Crystal, Case, Functional, Remark, ¹⁴N A-tensor eigenvalue of smallest magnitude [MHz], ¹⁴N principal hyperfine coupling constant (middle by magnitude) [MHz], Largest-magnitude principal value of the ¹⁴N hyperfine tensor [MHz], Core-polarization contribution to the ¹⁴N isotropic hyperfine coupling constant [MHz]
aluminum nitride, "C_N-Mg_Al, charge 0, spin 1, about Cs symmetry, nucleus: N with 4 Al at 1.89 to 1.90 Å, 2.94 Å from the atom with the most spin", hybrid DFT (HSE06), the ground state is unsure, 1.16, 1.18, 4.81, -1.06
β-silicon nitride, "Si_N-Si_N, charge +1, spin 1/2, on the N site with 3 Si at a mean 1.73 Å and the N site with 3 Si at a mean 1.73 Å, about C3 symmetry, nucleus: N with 3 Si at 1.71 to 1.73 Å, 5.42 Å from the atom with the most spin, mean of 3 alike", hybrid DFT (HSE06), this charge is never the stable one, 0.40, 0.41, 0.85, -0.12
hexagonal boron nitride, "Si_B-Si_B, at the measured lattice, charge +1, spin 1/2, about C1 symmetry, nucleus: N with 2 B at 1.43 Å and 1 Si at 1.69 Å, 1.69 Å from the atom with the most spin", hybrid DFT (HSE06), -, 16.7, 17.0, 26.3, -2.64
gallium nitride, "Re_Ga defect, charge +2, spin 1, about C3v symmetry, nucleus: N with 4 Ga at 1.93 to 1.96 Å, 3.77 Å from the atom with the most spin, mean of 6 alike", hybrid DFT (HSE06), -, 0.52, 0.64, 1.00, -0.10